Calculated properties

With r2SCAN meta-GGA, we obtain for V2WPd (Cmmm) a net magnetic moment μ of 0.0 μB/atom. With r2SCAN+U, we obtain for β-Cu3Fe4V6O24 a net magnetic moment μ of 0.0 μB/atom. With r2SCAN+U, we obtain for LiY2CrO6 (P21/c, monoclinic) a net magnetic moment μ of 0.1 μB/atom. Calculations on CsAgMoCl6 (P312) with r2SCAN+U+rVV10 yield a net magnetic moment μ of 0.2 μB/atom. Calculations on K4NpO5 (P-1, triclinic) with r2SCAN+U yield a net magnetic moment μ of 0.0 μB/atom. With r2SCAN meta-GGA, we obtain for SrRuF6 (P-1, triclinic) a net magnetic moment μ of 0.0 μB/atom. Calculations on La3GaSb (P21/m) with r2SCAN+rVV10 yield a net magnetic moment μ of 0.3 μB/atom. Calculations on V3Rh3Pt2 (Immm, orthorhombic) with r2SCAN meta-GGA yield a net magnetic moment μ of 0.0 μB/atom. Calculations on CaLa3Zn2 (P4/mmm, tetragonal) with r2SCAN meta-GGA yield a net magnetic moment μ of 0.0 μB/atom. With r2SCAN meta-GGA, we obtain for Ce3Tl5 (Cmcm, orthorhombic) a net magnetic moment μ of 0.0 μB/atom. Calculations on HfCoRhAl (F-43m, cubic) with r2SCAN meta-GGA yield a net magnetic moment μ of 0.0 μB/atom. With r2SCAN meta-GGA, we obtain for K6PuO6 (R-3) a net magnetic moment μ of 0.2 μB/atom.